Simulation summary

When Hf2Ti2O (P-3m1) (on the lattice of Hf2Zr2O) is calculated with PBEsol, the calculated band gap is 0.00 eV.
We ran PBEsol on Sc$_6$Co$_4$NiPd (I4/mmm) and found that its calculated band gap is 0.00 eV.
When In$_3$N$_2$P (P3m1) (+1% strain applied along the [11$\bar{2}$0] axis) is calculated with HISS, the calculated band gap is 0.00 eV.
When ScInS$_3$ (Cmc2$_1$) is calculated with HSE06+D3(BJ), the calculated band gap is 2.60 eV.